Simulation summary

According to r2SCAN meta-GGA, Sc3Rh4Ge (P4/mmm) has an atomic volume of 15.7 Å³ per atom.

At the r2SCAN meta-GGA level, Sr2IrAuIn4 (Amm2) shows an atomic volume of 25.0 Å³ per atom.